Calculated properties

Task: estimate the r²SCAN with the RPA's correction result for the Vac_{Pt}^{0} defect in AuCu3-type LuPt3.
Answer: Pt vacancy formation energy with RPA correction 1.98 eV